DFT results

1. Y2V2O3S3 (P-4m2): DFT (PBEsol) mean density of states in a window of roughly ±0.2 eV centred on EF 0.431 states/eV per atom, DOS spin polarization near EF 67.96 %
2. Al2Hf2O7 (C2/m): DFT (r2SCAN) harmonic mean of the directional hole effective masses 1.636 mₑ
3. HfWN2 (P-6m2), +1.12% shear strain between [0001] and [11-20]: DFT (PBEsol) mean density of states in a window of roughly ±0.2 eV centred on EF 0.328 states/eV per atom, average electron speed at the Fermi level 2.774 10⁵ m/s, strain-induced change in total energy 0.710 meV/atom, stress in shear 1.882 GPa
4. GaSn (I-4m2): DFT (r2SCAN) mean density of states in a window of roughly ±0.2 eV centred on EF 0.466 states/eV per atom, average electron speed at the Fermi level 11.76 10⁵ m/s